Computed values

Ru(0001)-(2×2) with 0.25 ML of O in hcp sites, surface Ru atom (bonded to 9 Ru, and to C and Al of the adsorbate; 1.1 Å below the adsorbate-free surface's top heavy atom) beside intact adsorbed AlMe3, coverage 0.99 × 10¹⁴ cm⁻² / RPBE ΔSCF on r2SCAN+rVV10 geometries (remark: its lab check passed, but had no case like this; partly dissociated, with a bond stretched by over 18%; at best metastable, as a reacted form is lower) / Fermi-referenced Ru 3d5/2 XPS binding energy calibrated to a single measured peak: 279.65 eV / Ru 3d5/2 core-level shift with respect to the substrate line: -0.34 eV
bare RuAl(110), surface Ru atom (bonded to 6 Al and 4 Ru, and to I of the adsorbate; 0.1 Å above the adsorbate-free surface's top heavy atom; one of 2 alike) beside reacted HI (split into I (on Ru) and H (on Ru)), coverage 1.00 per nm² / RPBE ΔSCF on r2SCAN+rVV10 geometries (remark: its lab check passed, but had no case like this; its calibration, in a metal, may not carry over; other products may be lower) / Fermi-referenced Ru 3d5/2 XPS binding energy calibrated to a single measured peak: 278.74 eV